{"compound": "rearranged form of amorphous HfO2 with F, then modified (O replaced by 2 F: 3.3 per nm²)", "system": "recoil ejection of HfF from the surface, centre-of-mass kick of 15.31 eV on HfF along the outward normal, anchored by 1 Hf-O and 5 Hf-F bonds, Hf lying 2.21 Å under the highest atom, 1.19 nm² cell, 0 K, one trajectory", "method": "r²SCAN molecular dynamics", "remark": "may be off, as the trajectory didn't conserve energy well; a learned potential made the glass", "rise in potential energy 14.71 fs into the simulation [eV]": 1.57, "rise in potential energy 27.47 fs into the simulation [eV]": 3.17, "rise in potential energy 46.53 fs into the simulation [eV]": 4.45, "rise in potential energy 65.2 fs into the simulation [eV]": 5.67, "rise in potential energy 88.45 fs into the simulation [eV]": 5.97, "rise in potential energy 114.45 fs into the simulation [eV]": 6.95}
{"compound": "initially bare TiN(100), after 11.2 exchanges per nm² of N for 2 O", "system": "one impact of a neutral 25 eV Ar atom, incident along the normal, on a line that passes 1.72 Å from O 0.4 Å above the top and 1.61 Å from O 0.2 Å above the top, slab at 0 K, depths below the host's highest atom, negative above it", "method": "r²SCAN molecular dynamics", "remark": "one trajectory, not a mean", "rise in potential energy 1.2 fs into the simulation [eV]": -0.03, "rise in potential energy 7.1 fs into the simulation [eV]": 0.02, "rise in potential energy 13 fs into the simulation [eV]": 0.62, "rise in potential energy 19 fs into the simulation [eV]": 2.98, "rise in potential energy 26.6 fs into the simulation [eV]": 10.47, "rise in potential energy 29.4 fs into the simulation [eV]": 13.29}